Simulation summary

BiNbO4 (C2) | r2SCAN+SOC | calculated bandgap: 2.74 eV; vs experimental value: BiNbO4 (phase not stated): band gap 2.6 eV
ZrAl2Mn3 (P4/mmm) | GGA-PBEsol (remark: doubtful: it relaxed to a cell whose proportions differ from the given one's by over 8%) | ΔE_f: -0.13 eV/atom
CaPdAg4 (F-43m), biaxially strained by +0.5% in the (111) plane | GGA-PBEsol | electronic DOS in a window of about ±0.2 eV centered on the Fermi energy: 0.262 states/eV per atom | E(ε) − E(0): 0.447 meV per atom | average in-plane normal stress (+ tensile, − compressive): 0.769 GPa
MgZn4S3Te2 (Imm2), uniaxially strained by +2% along [100] | r²SCAN | calculated bandgap: 1.63 eV
Co7In (Fm-3m) | PBEsol+DMFT | largest screened d-shell local moment in the paramagnetic phase: 1.031 μ_B | maximum short-time (τ = 0) d-shell moment: 1.728 μ_B | ratio of the quasiparticle effective mass to the band mass: 2.787
WPdNi2Ge2 (P4mm) | SevenNet-0 (machine-learned potential) | ΔE_f: -0.24 eV/atom
InGaPSb (R3m), fixed InGaAsSb cell | WC | electronic DOS in a window of about ±0.2 eV centered on the Fermi energy: 0.143 states/eV per atom
ScAg2In4 (P4/mmm) | r²SCAN | basal-plane resistivity due to electron-phonon scattering at 300 K: 16.07 micro-ohm cm | c-axis resistivity due to electron-phonon scattering at 300 K: 19.02 micro-ohm cm | e-ph coupling constant: 0.366 | mean free path l_e of conduction electrons at 300 K: 10.58 nm